transition-state theory on optB88-vdW//r2SCAN+rVV10 predicts that the reaction [C5H7O2]* + WCl5 → Cl* + [C5H7O2]WCl4* at a full inhibitor layer of acetylacetone (enol) (bound by Hacac → C5H7O2* + ½ H2; 3.4 per nm²) on bare TiN(100) (1.78 nm² cell, gas at 10 Pa) (remark: not checked against measurements; each molecule is taken to wait as the bound ion; other bonds change too; the adsorbed precursor is ionized, so this holds only at about one per cell; the product can fall back, so it assumes a further step that takes 1 s; with estimated vibrations) has a log10 of the net rate per site in s⁻¹ at 250 °C, ignoring competing reactions of -11.0, a log10 of the net rate per site in s⁻¹ at 400 °C, ignoring competing reactions of -7.9 and a log10 of the net rate per site in s⁻¹ at 550 °C, ignoring competing reactions of -8.4.
transition-state theory on HSE06-D3(BJ)//r2SCAN+rVV10 predicts that the reaction [C5H7O2]* + HfCp2Cl2 → Cl* + [C5H7O2]Hf(C5H5)2Cl* (HfCp2Cl2 = dichlorobis(cyclopentadienyl)hafnium) at a full inhibitor layer of acetylacetone (enol) (bound by Hacac + OH* → C5H7O2* + H2O; 3.3 per nm²) on amorphous HfO2 surface with an OH density of 6.7 nm⁻² (1.19 nm² cell, gas at 10 Pa) (remark: not checked against measurements; from a constrained structure, not a true saddle; one patch of a glass that a learned potential made; the product can fall back, so it assumes a further step that takes 1 s; with estimated vibrations) has a log10 of the net rate per site in s⁻¹ at 150 °C, ignoring competing reactions of -18.4, a log10 of the net rate per site in s⁻¹ at 250 °C, ignoring competing reactions of -15.0 and a log10 of the net rate per site in s⁻¹ at 350 °C, ignoring competing reactions of -13.7.